{"compound": "In2Nb3ScC2", "space_group": "P3m1", "method": "DFT-r2SCAN", "N_3d(E_F) of Sc in states/(eV·Sc atom)": 0.19, "N_4d(E_F) of Nb in states/(eV·Nb atom)": 0.45, "N_5s(E_F) of In in states/(eV·In atom)": 0.009, "N_5p(E_F) of In in states/(eV·In atom)": 0.11, "N_2p(E_F) of C in states/(eV·C atom)": 0.037}
{"compound": "AmOI", "space_group": "P4/nmm", "method": "r2SCAN+rVV10", "size of the spin moment per americium atom with spin-orbit interaction included [Bohr magnetons]": 5.24, "total spin magnetization with SOC [μB per formula unit]": 5.84}
{"compound": "La3ZnSi2", "space_group": "Pnma", "method": "DFT-r2SCAN", "B_0 [GPa]": 52}
{"compound": "RhIr3", "space_group": "Cmmm", "method": "DFT-r2SCAN", "⟨ε_2^inter⟩ (800–2500 nm)": 54}
{"compound": "C10H11F4N3O6", "space_group": "C2", "method": "r2SCAN+rVV10", "electron effective mass along the b axis [m_0]": 9.4}
{"compound": "PuOs2Si2", "space_group": "I4/mmm", "method": "DFT-r2SCAN", "product of resistivity and electron mean free path along the least favourable axis [×10⁻¹⁶ Ω m²]": 15.6, "spin polarisation of the current [%]": -48}
{"compound": "AlRhSc2", "space_group": "F-43m", "method": "DFT-HSE06", "calculated minimum vertical gap between the valence and conduction bands [eV]": 1.29, "calculated E_g (with SOC) [eV]": 0.67}
{"compound": "SOBr2", "space_group": "Pca21", "method": "r2SCAN+rVV10", "energy above the ground-state hull [meV atom⁻¹]": 0.0, "E_coh [eV per atom]": 2.66, "calculated density [g cm⁻³]": 3.34}
{"compound": "Pd7Sc", "space_group": "Fm-3m", "method": "DFT-r2SCAN", "cell volume per atom [Å^3/atom]": 15.3}
{"compound": "URbTeSe", "space_group": "R3m", "method": "r2SCAN+rVV10", "cell volume per atom [Å^3/atom]": 35.7}
{"compound": "ZnAuAgPt", "space_group": "P4mm", "method": "DFT-r2SCAN", "calculated E_g (with SOC) [eV]": 0.00}
{"compound": "ScZr2TiO", "space_group": "P4/mmm", "method": "DFT-r2SCAN", "remark": "metallic, and in good metals electrons carry most of the heat", "bulk modulus divided by modulus of rigidity": 1.70, "longitudinal sound velocity [km s⁻¹]": 6.31, "shear wave velocity [km s⁻¹]": 3.62, "mean sound speed [km s⁻¹]": 4.02, "T_Debye [K]": 459, "amorphous limit of the lattice thermal conductivity [W/m·K]": 1.1}